Computed values

## sillenite Bi₁₂TiO₂₀
r2SCAN+rVV10 results
shear modulus: 36 GPa
modulus of elasticity: 91 GPa

## HgZn4S5 (R3m)
r2SCAN+rVV10 results
shear modulus: 29 GPa
modulus of elasticity: 76 GPa